DFT results

## intermetallic Zr4NbZn5 (P4/mmm, #123), neutral Zn vacancy defect (site 3 of 3), supercell of 40 atoms
r²SCAN results
mean outward shift of the defect site's first shell of neighbours: -0.046 Å
largest shift of a host atom: 0.099 Å

## cesium silver lead chloride Cs2AgPbCl6 (I4/mmm, #139), neutral Pb vacancy defect, supercell of 40 atoms
r²SCAN results
mean outward shift of the defect site's first shell of neighbours: 0.229 Å
largest shift of a host atom: 0.235 Å

## ScAg2Sb (P4/mmm), neutral Sb vacancy, 32-atom cell
r²SCAN results
mean outward shift of the defect site's first shell of neighbours: -0.084 Å
largest shift of a host atom: 0.116 Å

## indium gallium phosphide In3GaP4 (P-4m2, #115), neutral P vacancy defect (next to 2 Ga and 2 In), supercell of 32 atoms
r²SCAN results
mean outward shift of the defect site's first shell of neighbours: -0.144 Å
largest shift of a host atom: 0.343 Å

## Li2InAlSe4 (I-42m), neutral Al-on-Li antisite, 40-atom cell
r²SCAN results
mean outward shift of the defect site's first shell of neighbours: -0.120 Å
largest shift of a host atom: 0.175 Å

## SrScCuTe3 (P21/m), neutral Te-on-Cu antisite, 24-atom cell
r²SCAN results
mean outward shift of the defect site's first shell of neighbours: 0.377 Å
largest shift of a host atom: 2.309 Å

## yttrium scandium indium nitride YSc3In2N6 (Amm2, #38), neutral N vacancy defect (next to 1 In and 5 Sc), supercell of 24 atoms
r²SCAN results
mean outward shift of the defect site's first shell of neighbours: 0.041 Å
largest shift of a host atom: 0.363 Å

## intermetallic Sc2HfZr4Ti (P4/mmm, #123), neutral Zr vacancy defect, supercell of 32 atoms
r²SCAN results
mean outward shift of the defect site's first shell of neighbours: 0.038 Å
largest shift of a host atom: 0.187 Å